DFT (PBEsol) predicts that Ag₃PS₄ (space group Pmn2₁, orthorhombic) (+1% (100) biaxial strain) (remark: without LO-TO splitting) has an ω_max(Γ) of 516 cm^-1. r2SCAN meta-GGA gives Hg₇S₂Se₃Te₂ (space group R3m, rhombohedral) (constrained to the Cd₇S₂Se₃Te₂ lattice) (remark: without LO-TO splitting) an ω_max(Γ) of 259 cm^-1. PET-MAD-S 1.6 (machine-learned potential) gives Au₂Ag₈InSb (space group C2/m, monoclinic) (at p = 2.5 GPa) a V/N of 18 Å³ per atom. WC predicts that W₂ZrTiN₄ (space group P3m1, trigonal) has a density of states within about 0.2 eV of the Fermi energy of 0.471 states/eV per atom. SevenNet-l3i5 (machine-learned potential) predicts that Cs2KRbAu2P2 (space group Pm) has a formation energy per atom of -0.5 eV/atom. HSEsol predicts that Pd2B (space group Pnnm) (+1% uniaxial strain along [001]) has a lowest zone-center optical phonon frequency (negative if imaginary) of 105.8 cm^-1. r2SCAN meta-GGA predicts that Mg₂ZnO₃ (space group P-6m2, hexagonal) (-1% (0001) biaxial strain) has an average lattice thermal conductivity at 300 K of 24.54 W m⁻¹ K⁻¹, a lattice thermal conductivity κ_⊥ (normal to c) at 300 K of 22.38 W m⁻¹ K⁻¹, a c-axis component of the lattice thermal conductivity tensor at 300 K of 28.85 W m⁻¹ K⁻¹ and a directionally averaged lattice thermal conductivity at 300 K without isotope scattering of 25.52 W m⁻¹ K⁻¹. r2SCAN meta-GGA gives AgScPbO₄ (space group I-4, tetragonal) a formation energy per atom of -1.5 eV/atom. r2SCAN meta-GGA gives SrHfF₆ (space group Fm-3m, cubic) (initial space group: Fm-3m) a lowest zone-center optical phonon frequency (negative if imaginary) of 20.78 cm^-1, an ε_∞ (isotropic average) of 1.820, a n_∞ (orientational average) of 1.349 and a double refraction (n_e − n_o) of 0.000. DFT (PBEsol) predicts that TaRh3 (space group P63/mmc) has a lowest zone-center optical phonon frequency (negative if imaginary) of 107.4 cm^-1. r2SCAN meta-GGA predicts that CoPd₅ (space group P-62m, hexagonal) (remark: doubtful: the run may have ended in a false, metastable or unconverged electronic or spin state) has a magnetization M of 0.7 μ_B/atom. r2SCAN+D3(BJ) gives ZnSc₂SnN₄ (space group I-4, tetragonal) (constrained to the ZnAl₂SnN₄ lattice) (remark: without LO-TO splitting) an ω_max(Γ) of 774 cm^-1. DFT (PBEsol) predicts that WPt₂Cu (space group P4/mmm, tetragonal) (+0.75% (100) biaxial strain) (remark: without LO-TO splitting) has an ω_max(Γ) of 213 cm^-1. PET-OMat-S (machine-learned potential) predicts that FeCoSn₃Si (space group C2, monoclinic) has a shear sound speed (polycrystalline) of 2.631 km/s and a Debye temperature derived from elastic moduli of 338.6 K. MACE-MPA-0 (machine-learned potential) gives MgHfPtZn (space group F-43m, cubic) (+0.75% (001) biaxial strain) a lowest zone-center optical phonon frequency (negative if imaginary) of 86.28 cm^-1. HSE06 hybrid DFT gives Ca₅Sb₂OTe (space group P4/mmm, tetragonal) an electron effective mass m* of 0.25 mₑ. HSE06 hybrid DFT predicts that Mg₄YSc₃Ir₂ (space group Amm2, orthorhombic) (-0.75% (010) biaxial strain) has a calculated E_gap of 0.0 eV. PET-OMAD-S (machine-learned potential) predicts that BaMoS4 (space group I41/a) (remark: without LO-TO splitting) has an ω_max(Γ) of 495 cm^-1. DD-r2SCANH predicts that YInGaAlSb4 (space group Pm) has a calculated minimum direct band gap of 0.979 eV. PBEsol+SOC gives RbErTe₂ (space group R-3m, rhombohedral) a density of states within about 0.2 eV of the Fermi energy of 1.590 states/eV per atom, a highest spin magnetic moment among all atomic sites of 2.471 μ_B and a largest absolute orbital contribution to an atom's magnetic moment of 3.888 μ_B. evGW@r2SCAN gives MgCdO₂ (space group R3m, rhombohedral) a calculated E_gap of 2.7 eV. r2SCAN meta-GGA predicts that TlAuI₂ (space group C2/m, monoclinic) (+0.5% [001] uniaxial strain) has a V/N of 42 Å³ per atom. PET-MAD-S 1.6 (machine-learned potential) gives Nb₂GaC MAX phase (remark: without LO-TO splitting) an ω_max(Γ) of 602 cm^-1. DFT (PBEsol) predicts that SrCa₂Ga₄ (space group Immm, orthorhombic) (+1.2% (001) biaxial strain) has a calculated E_gap of 0.0 eV. MACE-MPA-0 (machine-learned potential) predicts that CuAg₂In (space group I4/mmm, tetragonal) has a lowest zone-center optical phonon frequency (negative if imaginary) of 77.00 cm^-1. r2SCAN meta-GGA gives Nb₃Ru₄Ir (space group I4/mmm, tetragonal) a V/N of 15 Å³ per atom. DFT (PBEsol) gives Cu₂InScSe₃S (space group P1, triclinic) a shear sound speed (polycrystalline) of 1.716 km/s and a Debye temperature derived from elastic moduli of 203.6 K. HSE06 hybrid DFT gives Ga₃BN₂P₂ (space group P-4m2, tetragonal) a calculated E_gap of 1.1 eV. r2SCAN+rVV10 predicts that Rb₂AuF₅ (space group P4/mmm, tetragonal) (remark: doubtful) has a reciprocal of the direction-averaged inverse hole effective mass of 1.069 mₑ. DFT (PBEsol) gives Hg2Mg2Se3Te (space group P-4m2) a modulus of rigidity (Hill average) of 14.11 GPa, an E_Hill of 38.41 GPa, an elastic tensor component C11 of 72.58 GPa, an elastic tensor component C12 of 30.51 GPa and an elastic tensor component C13 of 40.55 GPa. DFT (PBEsol) predicts that SrTaP₂O₈ (space group C2/m, monoclinic) (+1% (001) biaxial strain) has a calculated E_gap of 0.0 eV. DFT (PBEsol) gives CaCuSi₂ (space group P6₃/mmc, hexagonal) a compression modulus of 76 GPa.